Calculated properties

crystal & symmetry & case & theory & result \\
\hline
Hf3C2N & Immm & (001) surface, 14.5 Å film & DFT (PBEsol) & DOS within ~0.2 eV of E$_F$ 0.354 states/eV per atom \\
3R-copper indium oxide(11-20) surface & - & 6.7 Å film & DFT (PBE) & CBM depth below vacuum 4.45 eV \\